substitutional N at the O site in amorphous InGaZnO<sub>4</sub>, charge +1, as N bonded to an O, with O bonded to In at 2.12 Å, In at 2.16 Å, and N bonded to Ga at 1.95 Å, Ga at 1.96 Å, In at 2.27 Å by r²SCAN (remark: a learned potential made the glass) -> O–N bond distance 1.519 Å, ω<sub>max</sub> of the defect (harmonic, host fixed) 777 cm-1, atoms-in-molecules (AIM) charge on that oxygen atom -0.88 e, atoms-in-molecules (AIM) charge on that nitrogen atom -0.92 e
nitrogen substituting for oxygen in amorphous indium gallium zinc oxide (In:Ga:Zn = 5:1:6), charge +1, as N bonded to an O, with O bonded to Zn at 1.95 Å, Zn at 2.07 Å, and N bonded to Ga at 1.90 Å, Zn at 1.93 Å, In at 2.23 Å by r²SCAN (remark: a learned potential made the glass) -> O–N bond distance 1.488 Å, ω<sub>max</sub> of the defect (harmonic, host fixed) 822 cm-1, atoms-in-molecules (AIM) charge on that oxygen atom -0.86 e, atoms-in-molecules (AIM) charge on that nitrogen atom -0.89 e